First-principles data

1. a shorted capacitor of polar (Pca21) HfO2 (001) between Mo(110) electrodes, 8 cation planes thick, bcc Mo strained to fit the film, abrupt single-domain model, polarization counted from cubic fluorite, with 1/2 N added for each outermost cation at its top interface, polarized away from the top interface, at the interface that the polarization points away from: r²SCAN+rVV10 (remark: not checked against measurements) areal density of contacts from the film's N to the electrode's Mo 11.5 per nm², shortest length of contacts from the film's N to the electrode's Mo 2.01 Å, mean length of contacts from the film's N to the electrode's Mo 2.07 Å, areal density of contacts from the film's O to the electrode's Mo 19.1 per nm², shortest length of contacts from the film's O to the electrode's Mo 2.09 Å, mean length of contacts from the film's O to the electrode's Mo 2.22 Å